r2SCAN run on V_O near the SiO2/Si3N4 interface, 0.2 Å deep in the a-Si3N4 layer measured from interface 1, bonded to 2 Si (remark: one site in one model; the glass itself may hold the carrier; the carrier is trapped on other atoms nearby; the same calculation in HSE06 missed its lab check) finished: 0/-1 trap level above the valence band edge of amorphous Si3N4 = 2.70 eV